DFT results

DD-RSH-CAM predicts that AsGaInP (Pmm2) has a computed energy gap of 1.1 eV.